Calculated properties

According to r²SCAN, LiMoN2 in R-3m, rhombohedral (at the lattice parameters of LiMoO2) has a mean distance to the nearest neighbour of 2.063 Å and a mean distance from the N site to its 6 nearest neighbours of 2.088 Å.
At the PBE level, Na2PtO2 in Immm, orthorhombic (+1.5% uniaxial deformation along [001], cell otherwise fixed) shows a mean distance to the nearest neighbour of 2.185 Å, a shortest distance from O to its first shell of neighbours of 2.073 Å and a longest distance from O to its first shell of neighbours of 2.073 Å.
At the PBE level, NaBaHfBiO6 in F-43m (remark: doubtful) shows a mean distance to the nearest neighbour of 2.254 Å, a lattice constant a of 8.374 Å and a mean distance from the Hf site to its 6 nearest neighbours of 2.072 Å.
At the PBEsol level, Ag3CuCo2Sn2 in Pm, monoclinic (at the lattice parameters of Ag3CuPd2Sn2) shows a mean distance to the nearest neighbour of 2.738 Å and a mean distance from the Co site to its 12 nearest neighbours of 2.855 Å.
According to PBE, a 2D sheet of GeIn2Te4 has a mean distance to the nearest neighbour of 2.923 Å, a height between the outermost atoms of 10.42 Å, a lattice constant a of 4.272 Å and a mean distance from the In site to its 6 nearest neighbours of 3.045 Å.
According to rev-vdW-DF2, Cr2AsBr2I in Pmm2 (on the lattice of Cr2PBr2I) has a mean distance to the nearest neighbour of 2.523 Å and a mean distance from the As site to its 2 nearest neighbours of 2.455 Å.
According to PBEsol, a 2D sheet of bismuth tellurium chloride (-1.6% uniaxial strain along the shortest lattice vector) has a mean distance to the nearest neighbour of 2.939 Å, a height between the outermost atoms of 3.397 Å, a shortest distance from Te to its first shell of neighbours of 3.002 Å, a longest distance from Te to its first shell of neighbours of 3.012 Å and a transverse strain in the plane of 0.409 %.
According to PBE, PdIrGe in P4/nmm (on the lattice of PdNiGe) has a mean distance to the nearest neighbour of 2.368 Å and a mean distance from the Ir site to its 12 nearest neighbours of 2.660 Å.
At the PBEsol level, gold dialuminide in Fm-3m, cubic (at the lattice parameters of AuIn2) shows a mean distance to the nearest neighbour of 2.830 Å and a mean distance from the Al site to its 4 nearest neighbours of 2.830 Å.
At the PBE level, Co4HfZrSi4 in Cmmm, orthorhombic (+3% uniaxial deformation along [010], cell otherwise fixed) shows a mean distance to the nearest neighbour of 2.390 Å, a shortest distance from Zr to its first shell of neighbours of 2.901 Å and a longest distance from Zr to its first shell of neighbours of 3.106 Å.
According to PBE, Ta3NbO10 in Pm (+1% uniaxial strain along [010], other dimensions held) has a mean distance to the nearest neighbour of 1.949 Å, a shortest distance from Nb to its first shell of neighbours of 1.895 Å and a longest distance from Nb to its first shell of neighbours of 2.254 Å.
According to r²SCAN, HgZn5S4Se2 in Cm, monoclinic (+1.5% equibiaxial strain in (001), other strain components zero) has a mean distance to the nearest neighbour of 2.397 Å, a shortest distance from Hg to its first shell of neighbours of 2.544 Å and a longest distance from Hg to its first shell of neighbours of 2.644 Å.
At the PBEsol level, zinc-blende beryllium selenide (shear strain of +4.5% between the [110] and [001] directions) shows a mean distance to the nearest neighbour of 2.200 Å, a shortest distance from Be to its first shell of neighbours of 2.200 Å and a longest distance from Be to its first shell of neighbours of 2.249 Å.
At the PBE level, Zr6AlSiC4 in P-6m2, hexagonal (at the lattice parameters of Ti6AlSiC4) shows a mean distance to the nearest neighbour of 2.246 Å and a mean distance from the Zr site to its first shell of neighbours of 2.186 Å.
At the PBE level, tetragonal tungstic oxide in P4/nmm, tetragonal (shear strain of +1.5% between the [001] and [110] directions) shows a mean distance to the nearest neighbour of 1.841 Å and a longest distance from W to its first shell of neighbours of 1.914 Å.
According to PBE, a 2D sheet of Mo3Se5S (biaxial in-plane strain ε = -0.75%) has a mean distance to the nearest neighbour of 2.478 Å, a height between the outermost atoms of 3.406 Å, a shortest distance from Mo to its first shell of neighbours of 2.405 Å and a longest distance from Mo to its first shell of neighbours of 2.540 Å.
At the PBE+D3(BJ) level, W3MoS4Se4 in P3m1, trigonal (+2.4% uniaxial deformation along [1-100], cell otherwise fixed) shows a mean distance to the nearest neighbour of 2.463 Å, a shortest distance from W to its first shell of neighbours of 2.416 Å and a longest distance from W to its first shell of neighbours of 2.549 Å.
At the r²SCAN level, TiAl in Cmmm (on the lattice of MoAl) shows a mean distance to the nearest neighbour of 2.687 Å and a mean distance from the Ti site to its 14 nearest neighbours of 2.881 Å.
According to PBEsol, a 2D sheet of Sc2SeTe2 (uniaxial strain of -1.2% in the sheet plane, transverse to the shortest primitive vector) has a mean distance to the nearest neighbour of 2.757 Å, a height between the outermost atoms of 6.680 Å, a shortest distance from Sc to its first shell of neighbours of 2.606 Å, a longest distance from Sc to its first shell of neighbours of 2.999 Å and a transverse strain in the plane of 0.299 %.
At the PBEsol level, RuNiGe2 in P4/mmm (+5.4% shear strain between [110] and [001]) shows a mean distance to the nearest neighbour of 2.473 Å, a shortest distance from Ge to its first shell of neighbours of 2.444 Å and a longest distance from Ge to its first shell of neighbours of 3.009 Å.
At the PBE level, Cu7Zn in P2/m (+1.6% biaxial strain in the (001) plane, other dimensions held) shows a mean distance to the nearest neighbour of 2.588 Å, a shortest distance from Cu to its first shell of neighbours of 2.575 Å and a longest distance from Cu to its first shell of neighbours of 2.644 Å.
At the PBEsol level, Sc3TiN4 in Pm-3m, cubic (+3% uniaxial deformation along [111], cell otherwise fixed) shows a mean distance to the nearest neighbour of 2.218 Å, a shortest distance from Sc to its first shell of neighbours of 2.218 Å and a longest distance from Sc to its first shell of neighbours of 2.218 Å.
At the PBEsol level, La2NiTiO6 in P4/mmm, tetragonal (at the lattice parameters of La2NiHfO6) shows a mean distance to the nearest neighbour of 2.114 Å and a mean distance from the Ti site to its 6 nearest neighbours of 1.976 Å.
At the PBE level, a 2D sheet of HfTiSe2Te2 (biaxial in-plane strain ε = -1%) shows a mean distance to the nearest neighbour of 2.664 Å, a height between the outermost atoms of 3.391 Å, a shortest distance from Se to its first shell of neighbours of 2.570 Å and a longest distance from Se to its first shell of neighbours of 2.638 Å.